DFT results

MnP-type MoAs (Pnma) | r2SCAN+rVV10 | B$_0$: 186 GPa
InBO3 (P63/m) | r²SCAN | calculated minimum direct energy gap: 3.54 eV
CsDyMgSe$_3$ (No. 63), $\mathrm{Li_{Mg}}$ defect | the study of a defect (r2SCAN, against HSE06's band edges, with one trapped carrier's self-interaction removed) | E$_f$(defect) at E$_F$ = (E$_V$ + E$_C$)/2 for the most favorable chemical potentials: -0.36 eV
B$_2$Ba$_3$Hf$_3$O$_{12}$ (No. 189) | r²SCAN | formation energy: -3.4 eV atom⁻¹
Ta5Au4C3 (P-3m1), (0001) surface | r²SCAN | H$_2$O adsorption energy ΔE$_{ads}$ in the molecular state from r2SCAN: -0.32 eV
Al$_{13}$O$_9$ (No. 26) | r2SCAN+rVV10 | total magnetic moment per atom: 0.0 μB/atom
Ru$_3$Zn (No. 11), (001) face | learned potential, on a structure that it relaxed and DFT didn't | adsorption energy of CO predicted by a machine-learned interatomic potential on its own optimized structure, with no DFT optimization: -0.73 eV
CuN$_2$O$_6$ (No. 43), (110) face | r2SCAN+U+rVV10 (remark: perhaps lowered by a distortion) | surface energy per unit area: 0.3 J/m2
Sc4SbSe2 (Cmcm) | r²SCAN | B$_0$: 81 GPa
Cu$_{18}$Ga$_8$In$_9$O$_{36}$Sb (No. 164) | r2SCANh | total magnetic moment per atom: 0.0 μB/atom
BiLu$_3$O$_6$ (No. 206) | HSE | calculated band gap E$_g$: 3.5 eV
Be$_7$SiTe$_{32}$Zn$_{24}$ (No. 215), temperature: 300 | PET-OMAD, anharmonic (SCPH), static frequency at 300 K, on a structure that the potential relaxed and DFT didn't | static frequency of the lowest-lying zone-centre optic mode at 300 K by SCPH with a machine-learning interatomic potential: 41 cm-1